First-principles data

low-density a-InGaZnO4 model with ρ = 5.24 g·cm⁻³, Zn atom (bonded to 4 O; 3.26 Å from the defect) at an O vacancy (charge 0; the missing O was bonded to 2 In and 1 Zn; nearest metals In at 1.6 Å, In at 1.7 Å, Zn at 2.2 Å, Ga at 3.2 Å and Zn at 3.3 Å) by r²SCAN (remark: such values missed their lab check; a learned potential made the glass) => ⁶⁷Zn quadrupole coupling constant (C_Q) 27.0 MHz, quadrupolar asymmetry 0.58